First-principles data

At the PBEsol level, BiO6SbSr2 in R-3 (under 4 GPa) shows an electron effective mass of 0.49 electron masses.